{"compound": "wurtzite ZnO co-doped with Na (4.17% of cation sites) and Sc (4.17% of cation sites)", "system": "zero stress, single Zn44Na2Sc2O48 SQS, lowest-energy unconstrained switching path found, 48 f.u. reversed", "method": "LDA", "remark": "not checked against measurements", "energy barrier for polarization reversal [meV per formula unit]": 61.9}
{"compound": "wurtzite GaN with Ca on 12.5% of the cation sites and compensating vacancies on 4.17% of the N sites", "system": "stress-free, one quasi-random Ga42Ca6N46 cell, lowest unconstrained path found for polarization reversal in 48 formula units", "method": "r²SCAN+rVV10", "remark": "not checked against measurements", "energy barrier for polarization reversal [meV per formula unit]": 74.7}
{"compound": "polar orthorhombic (Pca21) HfO2 with Ni on 3.12% of the cation sites and compensating vacancies on 1.56% of the O sites", "system": "stress-free, one quasi-random Hf31NiO63 cell, uniform polarization reversal through the tetragonal structure", "method": "PBEsol", "remark": "not checked against measurements; the tetragonal structure is distorted", "energy barrier for polarization reversal [meV per formula unit]": 69.6, "ΔE between final and initial polarization states, E_final − E_initial, with dopants kept on their original sites [meV per formula unit]": 20.4, "P_s = ΔP/2 along the c axis [μC/cm2]": 50.4}
{"compound": "ZrO2 (polar orthorhombic Pca2₁) doped with Ca on 3.12% of the cation sublattice and charge-balanced by vacancies on 1.56% of O sites", "system": "zero stress, single Zr31CaO63 SQS, lowest-energy unconstrained switching path found, 32 f.u. reversed", "method": "r2SCAN", "remark": "not checked against measurements", "energy barrier for polarization reversal [meV per formula unit]": 26.7}
{"compound": "polar orthorhombic (Pca21) HfO2 with Mn on 3.12% of the cation sites and compensating vacancies on 1.56% of the O sites", "system": "stress-free, one quasi-random Hf31MnO63 cell, lowest unconstrained path found for polarization reversal in 32 formula units", "method": "LDA", "remark": "not checked against measurements", "energy barrier for polarization reversal [meV per formula unit]": 53.6}
{"compound": "HfO2 (polar orthorhombic Pca2₁) doped with Al on 6.25% of the cation sublattice and charge-balanced by vacancies on 1.56% of O sites", "system": "(001) film biaxially strained by -3%, one Hf30Al2O63 SQS, P reversal in 32 f.u., lowest path found, path unconstrained", "method": "LDA", "remark": "not checked against measurements; the path passes a structure below both polar states", "energy barrier for polarization reversal [meV per formula unit]": 40.0}
{"compound": "polar orthorhombic (Pca21) HfO2 with Ba on 3.12% of the cation sites and compensating vacancies on 1.56% of the O sites", "system": "(111) film at +3% biaxial strain, one quasi-random Hf31BaO63 cell, uniform polarization reversal with the polar and spacer layers swapping roles", "method": "HSE06 on r²SCAN+rVV10 geometries", "remark": "not checked against measurements; may be too low, as this method's own top may lie elsewhere", "energy barrier for polarization reversal [meV per formula unit]": 21.2}
{"compound": "wurtzite AlN co-doped with Zn (33.3% of cation sites) and V (16.7% of cation sites)", "system": "fully relaxed, one Al24Zn16V8N48 SQS, uniform switching through the layered hexagonal (P6_3/mmc) structure", "method": "r²SCAN+rVV10", "remark": "not checked against measurements", "energy barrier for polarization reversal [meV per formula unit]": 178.5, "ΔE between final and initial polarization states, E_final − E_initial, with dopants kept on their original sites [meV per formula unit]": 2.1, "P_s = ΔP/2 along the c axis [μC/cm2]": 133.8}
{"compound": "ZrO2 (polar orthorhombic Pca2₁) doped with Sc on 6.25% of the cation sublattice and charge-balanced by vacancies on 1.56% of O sites", "system": "(001) film biaxially strained by +1%, one Zr30Sc2O63 SQS, P reversal in 32 f.u., lowest path found, path unconstrained", "method": "HSE06 on r²SCAN+rVV10 geometries", "remark": "not checked against measurements; the path passes a structure below both polar states", "energy barrier for polarization reversal [meV per formula unit]": 15.1}
{"compound": "wurtzite AlN:Si with 6.25% cation-site substitution and 2.08% of cation sites vacant for charge compensation", "system": "zero stress, single Al44Si3N48 SQS, lowest-energy unconstrained switching path found, 48 f.u. reversed", "method": "r²SCAN+rVV10", "remark": "not checked against measurements", "energy barrier for polarization reversal [meV per formula unit]": 69.5}
{"compound": "polar orthorhombic (Pca21) ZrO2 with Mg on 3.12% of the cation sites and compensating vacancies on 1.56% of the O sites", "system": "stress-free, one quasi-random Zr31MgO63 cell, uniform polarization reversal through the tetragonal structure", "method": "r2SCAN", "remark": "not checked against measurements", "energy barrier for polarization reversal [meV per formula unit]": 30.9, "ΔE between final and initial polarization states, E_final − E_initial, with dopants kept on their original sites [meV per formula unit]": 8.0, "P_s = ΔP/2 along the c axis [μC/cm2]": 47.4}
{"compound": "Hf0.5Zr0.5O2 (polar orthorhombic Pca2₁) doped with Gd on 6.25% of the cation sublattice and charge-balanced by vacancies on 1.56% of O sites", "system": "(001)-oriented film at -2% epitaxial strain, biaxial, one Hf15Zr15Gd2O63 special quasirandom structure, uniform switching through the t-phase", "method": "LDA", "remark": "not checked against measurements", "energy barrier for polarization reversal [meV per formula unit]": 37.2, "ΔE between final and initial polarization states, E_final − E_initial, with dopants kept on their original sites [meV per formula unit]": 21.5, "P_s = ΔP/2 along the c axis [μC/cm2]": 55.1}
{"compound": "La-doped wurtzite AlN (25% of cations replaced), dopants in full columns along [0001]", "system": "σ = 0, Al36La12N48 cell, uniform +P → layered hexagonal → −P switching", "method": "r2SCAN", "remark": "not checked against measurements", "energy barrier for polarization reversal [meV per formula unit]": 319.8, "ΔE between final and initial polarization states, E_final − E_initial, with dopants kept on their original sites [meV per formula unit]": -0.1, "P_s = ΔP/2 along the c axis [μC/cm2]": 114.2}
{"compound": "polar orthorhombic (Pca21) ZrO2 with Gd on 3.12% of the cation sites, Ga on 3.12% of the cation sites and compensating vacancies on 1.56% of the O sites", "system": "stress-free, one quasi-random Zr30GdGaO63 cell, lowest unconstrained path found for polarization reversal in 32 formula units", "method": "LDA", "remark": "not checked against measurements; its saddle is one of uniform reversal", "energy barrier for polarization reversal [meV per formula unit]": 18.3}
{"compound": "polar orthorhombic (Pca21) Hf0.5Zr0.5O2 with Y on 6.25% of the cation sites and compensating vacancies on 1.56% of the O sites", "system": "(001) film at -3% biaxial strain, one quasi-random Hf15Zr15Y2O63 cell, lowest unconstrained path found for polarization reversal in 32 formula units", "method": "PBEsol", "remark": "not checked against measurements; the path passes a structure below both polar states", "energy barrier for polarization reversal [meV per formula unit]": 24.2}
{"compound": "wz-AlN with a cation-site Gd concentration of 8.33%", "system": "(0001) layer under equibiaxial strain of +1%, one Al44Gd4N48 special quasi-random cell, domain-wall-free polarity inversion through the h-BN-like layered structure", "method": "PBEsol", "remark": "not checked against measurements", "energy barrier for polarization reversal [meV per formula unit]": 314.0, "ΔE between final and initial polarization states, E_final − E_initial, with dopants kept on their original sites [meV per formula unit]": 0.6}
{"compound": "layer-ordered wurtzite AlN with Sc on 33.3% of cation sites, all in every second (0001) cation layer", "system": "σ = 0, Al32Sc16N48 cell, uniform +P → layered hexagonal → −P switching", "method": "HSE06 on r²SCAN+rVV10 geometries", "remark": "not checked against measurements", "energy barrier for polarization reversal [meV per formula unit]": 101.1}
{"compound": "polar orthorhombic (Pca21) HfO2 with Al on 6.25% of the cation sites, Ce on 3.12% of the cation sites and compensating vacancies on 1.56% of the O sites", "system": "stress-free, one quasi-random Hf29Al2CeO63 cell, uniform polarization reversal with oxygen crossing the cation planes, through Pbcm", "method": "HSE06 on r²SCAN+rVV10 geometries", "remark": "not checked against measurements; includes an atom's hop to another site", "energy barrier for polarization reversal [meV per formula unit]": 193.6}
{"compound": "polar orthorhombic (Pca21) Hf0.5Zr0.5O2 with Al on 12.5% of the cation sites and F on 6.25% of the anion sites", "system": "stress-free, one quasi-random Hf14Zr14Al4O60F4 cell, uniform polarization reversal through the tetragonal structure", "method": "HSE06 on r²SCAN+rVV10 geometries", "remark": "not checked against measurements; a more distorted form of the stress-free polar phase is lower; the tetragonal structure is distorted", "energy barrier for polarization reversal [meV per formula unit]": 46.6}
{"compound": "wurtzite GaN:Hf with 18.8% cation-site substitution and 6.25% of cation sites vacant for charge compensation", "system": "zero stress, single Ga36Hf9N48 SQS, lowest-energy unconstrained switching path found, 48 f.u. reversed", "method": "LDA", "remark": "not checked against measurements", "energy barrier for polarization reversal [meV per formula unit]": 70.4}
{"compound": "polar orthorhombic (Pca21) ZrO2 with Gd on 6.25% of the cation sites, Ce on 3.12% of the cation sites and compensating vacancies on 1.56% of the O sites", "system": "stress-free, one quasi-random Zr29Gd2CeO63 cell, uniform polarization reversal with the polar and spacer layers swapping roles", "method": "PBEsol", "remark": "not checked against measurements", "energy barrier for polarization reversal [meV per formula unit]": 31.4, "ΔE between final and initial polarization states, E_final − E_initial, with dopants kept on their original sites [meV per formula unit]": 21.2, "P_s = ΔP/2 along the c axis [μC/cm2]": 45.0}
{"compound": "polar orthorhombic (Pca21) HfO2 with Ta on 12.5% of the cation sites and N on 6.25% of the anion sites", "system": "zero stress, single Hf28Ta4O60N4 SQS cell, homogeneous polarization switching with polar and spacer layers interchanged", "method": "r²SCAN+rVV10", "remark": "not checked against measurements", "energy barrier for polarization reversal [meV per formula unit]": 93.6, "ΔE between final and initial polarization states, E_final − E_initial, with dopants kept on their original sites [meV per formula unit]": 38.6, "P_s = ΔP/2 along the c axis [μC/cm2]": 56.5}
{"compound": "polar orthorhombic (Pca21) HfO2", "system": "(011) film, -1% biaxial strain, homogeneous switching via the tetragonal phase", "method": "HSE06 on r²SCAN+rVV10 geometries", "remark": "not checked against measurements", "energy barrier for polarization reversal [meV per formula unit]": 75.4}
{"compound": "wz-ZnO with a cation-site Mg concentration of 4.17%", "system": "fully relaxed, one Zn46Mg2O48 SQS, uniform switching through the layered hexagonal (P6_3/mmc) structure", "method": "HSE06 on r²SCAN+rVV10 geometries", "remark": "not checked against measurements", "energy barrier for polarization reversal [meV per formula unit]": 123.7}
{"compound": "wz-AlN with a cation-site Cr concentration of 16.7%", "system": "zero stress, single Al40Cr8N48 SQS, lowest-energy unconstrained switching path found, 48 f.u. reversed", "method": "LDA", "remark": "not checked against measurements; an electronic state is unsure", "energy barrier for polarization reversal [meV per formula unit]": 78.9}
{"compound": "wz-GaN with a cation-site Sc concentration of 50%", "system": "(0001) layer under equibiaxial strain of +2%, one Ga24Sc24N48 special quasi-random cell, domain-wall-free polarity inversion through the h-BN-like layered structure", "method": "LDA", "remark": "not checked against measurements", "energy barrier for polarization reversal [meV per formula unit]": 68.1, "ΔE between final and initial polarization states, E_final − E_initial, with dopants kept on their original sites [meV per formula unit]": 1.9}
{"compound": "ZrO2 (polar orthorhombic Pca2₁) doped with Y on 6.25% of the cation sublattice and charge-balanced by vacancies on 1.56% of O sites", "system": "(001) film, -2% biaxial strain, Zr30Y2O63 SQS cell, homogeneous polarization switching with polar and spacer layers interchanged", "method": "r²SCAN+rVV10", "remark": "not checked against measurements", "energy barrier for polarization reversal [meV per formula unit]": 37.2, "ΔE between final and initial polarization states, E_final − E_initial, with dopants kept on their original sites [meV per formula unit]": 22.3, "P_s = ΔP/2 along the c axis [μC/cm2]": 53.2}
{"compound": "wz-GaN with a cation-site Sc concentration of 33.3%", "system": "(0001) layer under equibiaxial strain of -3%, one Ga32Sc16N48 special quasi-random cell, domain-wall-free polarity inversion through the h-BN-like layered structure", "method": "PBEsol", "remark": "not checked against measurements", "energy barrier for polarization reversal [meV per formula unit]": 484.5, "ΔE between final and initial polarization states, E_final − E_initial, with dopants kept on their original sites [meV per formula unit]": 0.8}
{"compound": "wz-AlN with a cation-site Lu concentration of 8.33%", "system": "(0001) film biaxially strained by -2%, one Al44Lu4N48 SQS, P reversal in 48 f.u., lowest path found, path unconstrained", "method": "HSE06 on r²SCAN+rVV10 geometries", "remark": "not checked against measurements", "energy barrier for polarization reversal [meV per formula unit]": 77.6}
{"compound": "wz-AlN with a cation-site In concentration of 33.3%", "system": "(0001) film biaxially strained by -2%, one Al32In16N48 SQS, P reversal in 48 f.u., lowest path found, path unconstrained", "method": "PBEsol", "remark": "not checked against measurements", "energy barrier for polarization reversal [meV per formula unit]": 98.7}
{"compound": "wz-AlN with a cation-site Sc concentration of 27.1%", "system": "(0001) film biaxially strained by 0%, one Al35Sc13N48 SQS, P reversal in 48 f.u., lowest path found, path unconstrained", "method": "r²SCAN+rVV10", "remark": "not checked against measurements", "energy barrier for polarization reversal [meV per formula unit]": 74.7}
{"compound": "polar orthorhombic ZrO2 (space group Pca2_1) with 12.5% of the cations replaced by Sc and 12.5% by Nb", "system": "0 GPa, one Zr24Sc4Nb4O64 quasirandom supercell, spatially uniform +P to −P switching, cross-plane oxygen motion through Pbcm", "method": "LDA", "remark": "not checked against measurements", "energy barrier for polarization reversal [meV per formula unit]": 119.5, "ΔE between final and initial polarization states, E_final − E_initial, with dopants kept on their original sites [meV per formula unit]": 0.6, "P_s = ΔP/2 along the c axis [μC/cm2]": 66.0}